Computed values

We ran r2SCAN+rVV10 on the reaction Si-C + CH3OH → Si-OCH3 + H-C of one molecule with one Si-C bond in amorphous SiCN:H with a hydrogen content of 39 at.% (simulation cell Si<sub>36</sub>N<sub>22</sub>C<sub>28</sub>H<sub>54</sub>) (at one 1.89 Å bond picked for a low product, with the attacked Si bonded to 1 H, 1 N and 2 C, and the leaving C to 1 H and 3 Si at angles of 90°, 110° and 146° to the bond, at the transition state) (remark: the glass is a bond-switching model) and found that its Bader charge of the attacked Si is 2.83 e, its Bader charge of the leaving C is -1.91 e, its Bader charge of the molecule's O is -1.28 e and its Bader charge of the transferred H is 0.42 e.
We ran PBEsol on perovskite SrTiO<sub>3</sub> with 2 Sr replaced by La and 2 Ti by Ga in a supercell of 8 formula units (one quasi-random cell, stress-free, space group Cm, pseudocubic axes a ≤ b ≤ c, single domain at 0 K and fixed strain) (remark: the same calculation in r2SCAN+rVV10 missed its lab check; a very soft mode makes the permittivity uncertain along one axis; functionals disagree over twofold along one direction; functionals disagree on whether it's polar; the cell is polar, so this may be a frozen ferroelectric's response; omits the quantum motion that keeps real SrTiO3 non-polar) and found that its lowest principal static permittivity is 145, its middle principal static permittivity is 321 and its highest principal static permittivity is 392.
We ran rev-vdW-DF2 on r2SCAN+rVV10 geometries on one Kr atom in a-HfSiO<sub>4</sub> (in the ring of 3 Hf, 4 Si and 7 O forming one cell's limiting constriction, whose centre lies 1.6 Å from the nearest atom of the undistorted network, shortest contact 2.69 Å for Kr···O) (remark: not checked against measurements; a learned potential made the glass) and found that its barrier to permeation (highest point of the easiest path through the glass, relative to the free gas) is 2.75 eV and its barrier to diffusion (highest point of the easiest path through the glass, relative to the lowest site) is 2.87 eV.
We ran r2SCAN-D4//ωB97X-D3(BJ) on the gas-phase dissociation Ir(dmae) → Ir + dmae (dmae: 2-dimethylaminoethoxo) (remark: not checked against measurements) and found that its bond dissociation energy at 0 K is 3.25 eV.
We ran ωB97M-V//ωB97X-D3(BJ) on the gas-phase dissociation ZrF4(OMe2)⁻ → ZrF3(OMe2)⁻ + F (remark: not checked against measurements; the ion is at best metastable; a dipole-bound anion wouldn't show in this basis) and found that its dissociation energy at 0 K is 6.24 eV.
We ran r2SCAN ΔSCF on r2SCAN+rVV10 geometries on an O atom (bonded to C, and to Si of the surface; O-C 1.20 Å, O-surface Si 1.95 Å) of intact adsorbed Mo(CO)6 on bare Si(100), with buckled dimers (p(2×2)) (coverage 0.85 per nm²) (remark: not checked against measurements; at best metastable, as a reacted form is lower; less sure, as electrons probably drifted into a level that the hole pulls down) and found that its core-level O 1s binding-energy shift (relative to O bonded to C in gaseous hexacarbonylmolybdenum) is -1.05 eV and its final-state (screening) part of the O 1s shift (relative to O bonded to C in gaseous hexacarbonylmolybdenum) is -1.89 eV.
When CH<sub>3</sub>C(O)<sub>2</sub>CHC(CH<sub>2</sub>)O* → CH<sub>3</sub>C(O)<sub>2</sub>CHC(CH)O* + H* on Ru(10-15) is calculated with rev-vdW-DF2 (remark: not checked against measurements), the reaction energy (each species adsorbed separately) is 0.42 eV.
When the gas-phase dissociative electron attachment e⁻ + ZnEt(NCO) → ZnEt + NCO⁻ is calculated with B2GP-PLYP-D3(BJ)//ωB97X-D3(BJ) (remark: not checked against measurements), the thermochemical threshold energy at 0 K is 1.06 eV.